Simulation summary

amorphous HfO<sub>2</sub> with 6.7 OH per 100 Å² of surface, reaction O-[C3H9Si]* + HfI4 → O-HfI3* + [C3H9Si]I at a full inhibitor layer of (dimethylamino)trimethylsilane (bound by SiMe3(NMe2) + H* → SiC3H9* + C2H7N; 2.5 per nm²), less one molecule per cell,, 1.19 nm² cell, gas at 10 Pa by transition-state theory on r2SCAN+rVV10 (remark: not checked against measurements; one patch of a glass that a learned potential made; with estimated vibrations) -> log10 of the net rate per site in s⁻¹, ignoring competing reactions (150 °C) -4.8, log10 of the net rate per site in s⁻¹, ignoring competing reactions (250 °C) -3.9, log10 of the net rate per site in s⁻¹, ignoring competing reactions (350 °C) -3.6
amorphous ternary oxide containing indium and gallium in a mole ratio of 1 to 5, Ga atom (bonded to 4 O; 3.42 Å from the defect) at interstitial H (charge +1; as a hydroxyl; nearest metals In at 2.4 Å, Ga at 2.5 Å, In at 2.6 Å, Ga at 3.0 Å and Ga at 3.4 Å) by r2SCAN (remark: such values missed their lab check; a learned potential made the glass) -> quadrupole coupling C_Q of ⁷¹Ga 16.0 MHz, field-gradient asymmetry η 0.85
the first transition state in the aqueous cleavage of the Si-H bond of Si(OSiH3)3-H (a cluster model of silicon's native oxide) by water, 3 further explicit waters, in pure water, associative path; at this point: Si-O forms and 2 H transfers by ωB97M-V/SMD//B3LYP-D4 -> Si-H Wiberg bond order (bond to the leaving group) 0.80, intrinsic atomic orbital charge on the central Si 1.61 e, intrinsic atomic orbital charge on the leaving H -0.25 e, Si-O Wiberg bond order (forming bond) 0.52
NbRh<sub>3</sub> [P6<sub>3</sub>/mmc, hexagonal] by RPBE + Boltzmann transport (remark: the same calculation in r2SCAN missed its lab check) -> electron mean free path at 295 K, as ρλ over the phonon-limited resistivity (along a) 8.10 nm, electron mean free path at 295 K, as ρλ over the phonon-limited resistivity (along c) 7.34 nm, current-weighted electron mean free path at 295 K (along a) 10.0 nm, current-weighted electron mean free path at 295 K (along c) 9.14 nm